compound & space group & system & expt. & theory & result \\
\hline
zinc-blende AlAs & F-43m & - & smallest direct gap 3.01 eV (300 K) & WC & calculated E$_{g}$ (direct) 1.839 eV \\
InAlN$_{2}$ & I-42d & neutral v$_{\mathrm{N}}$, supercell size: 32 atoms & - & GGA-PBEsol & greatest distance moved by any host atom 0.195 angstrom \\
HfTaPtSe6 & Cm & sheet, 2 layers & - & PBE+D3(BJ) & energy of cleavage 0.5 J/m^2 \\
Cu4OS & P-43m & (110) surface, 9.6 Å film & - & LAK & IP 5.3 eV \\